DFT results

Within optB88-vdW, AlGa3InP5 [No. 8] (remark: doubtful: it includes the strain energy of another functional's geometry) is found to have an enthalpy of mixing ΔH_mix from the Imm2 end members In2Ga3P5 and Al2Ga3P5 of 2.701 meV/atom.